| Compound | Case | Theory | Remark | Charge-state transition level (+/0) referenced to the VBM [eV] | Charge-state transition level (+/0) under the CBM [eV] | Charge-state transition level (0/-) referenced to the VBM [eV] | Charge-state transition level (0/-) under the CBM [eV] |
|---|---|---|---|---|---|---|---|
| alpha-quartz GeO2 | Mn_Ge | r²SCAN with HSE06 band edges | less sure for a partly filled d or f shell; the host's gap may be too narrow; this method missed its lab check | 2.47 | 3.02 | 3.99 | 1.50 |